First-principles data

hexagonal Zr5BSb3 [P6_3/mcm] | DFT-PBEsol | resistivity at 300 K of a square wire 8 nm wide: 39.7 μΩ cm
monoclinic Fe5O6 [P2_1], gap: HSE06, wavelength: 589, thickness: 30 | r2SCAN+U with independent particles and HSE06's gap, where absorption reaches 1 per μm | photon energy at which absorption reaches 1 per μm: 1.84 eV
tetragonal Al10Ag3Na4Si4 [I4/mmm] | DFT-r2SCAN | density: 3.21 g/cm³ | energy above competing phases: 12 meV/atom | cohesive energy: 3.30 eV/atom | states at Fermi level: 0.14 per eV per atom
cubic Ru3TaC [Pm-3m] | r2SCAN+rVV10, with independent particles | film's extinction coefficient k at 365 nm: 4.16 | film's refractive index n at 365 nm: 3.34